DFT results

Task: estimate the CCSD(T)//ωB97X-D3(BJ) result for the electron-attachment-induced fragmentation of vapor-phase PFCl<sub>2</sub> into PCl<sub>2</sub>⁻ and neutral F (remark: not checked against measurements).
Answer: thermochemical onset at 0 K 3.36 eV

Q: What does B2GP-PLYP-D3(BJ)//ωB97X-D3(BJ) give for the dissociative (e,2e) reaction of gas-phase PtBr(CO) leading to neutral Pt(CO) and the Br⁺ ion (remark: not checked against measurements)?
A: The thermochemical onset at 0 K is 14.18 eV.